| compound | symmetry | case | functional | remark | result |
|---|---|---|---|---|---|
| orthorhombic ordered Mg0.5Zn0.5Te | Pmc21 | - | HSE06 | - | calculated E_gap 2.56 eV |
| Li2AgIrCl6 | P-3m1 | - | r2SCAN | - | lowest ω_opt(Γ) (< 0 if imaginary) -60.94 1/cm |
| LaAuO2 | R-3m | +1.5% biaxial strain in the (0001) plane | BLYP | - | V/N 21.2 Å3/atom |
| cubic HfPdAgAl | F-43m | under 10 GPa | PBEsol | - | lowest ω_opt(Γ) (< 0 if imaginary) 117.8 1/cm |
| rhombohedral Ag5Pb | R32 | - | r2SCAN | - | density of states N(E) averaged over approximately EF ± 0.2 eV 0.271 states/eV per atom |
| rhombohedral CsNa2InCl6 | R3 | - | PBEsol | without LO-TO splitting | maximum zone-center phonon frequency (no LO-TO splitting) 263 1/cm |
| tetragonal LuRu2P2 | I4/mmm | - | PBEsol | - | ΔEf -1.06 eV per atom |
| trigonal Cd2B | P-3m1 | - | r²SCAN+SOC | - | V/N 16.2 Å3/atom |
| orthorhombic GaTaO4 | Cmmm | under uniaxial strain of +3% in the [010] direction | MS2 | - | V/N 11.1 Å3/atom |
| monoclinic SeS2 | C2 | under uniaxial strain of +0.5% in the [010] direction | rev-vdW-DF2 | doubtful: it relaxed to a cell whose proportions differ from the given one's by over 8% | calculated Eg (direct) 1.550 eV |
| MgRhNi2C | P4/mmm | on the lattice of MgCoNi2C | SCAN | - | magnetic moment per atom 0.00 μB per atom |
| monoclinic WSSe | C2/m | - | r²SCAN+rVV10 | - | ⟨d⟩ from the W site to its 6 NNs 2.482 Å |